{"compound": "Cl2 F1 Ho1", "space_group": "Immm", "method": "r2SCAN+rVV10 shifted to the HSE06 gap", "RI at 589 nm (along a)": 1.79, "index of refraction for b-polarized light (589 nm)": 1.61, "RI at 589 nm (along c)": 1.73}
{"compound": "Au1 F8 Na2", "space_group": "C2/m", "method": "DFT (r2SCAN)", "volume per atom [A^3/atom]": 13.9}